DFT results

Compound, Case, Functional, Remark, ⁵⁵Mn isotropic hyperfine coupling constant [MHz], ⁵⁵Mn anisotropic hyperfine coupling b (A∥ = a + 2b) [MHz]
wurtzite GaN, "Mn–vacancy defect pair (Mn(Ga)–V(Ga)), charge 0, spin 5/2, about Cs symmetry, nucleus: Mn with 4 N at 1.72 to 1.98 Å, part of the defect and with the most spin", hybrid DFT (HSE06), "transition-metal guests' couplings missed their lab check; may be spin-contaminated; the orbital term is left out, and may be large", -61.2, -31.6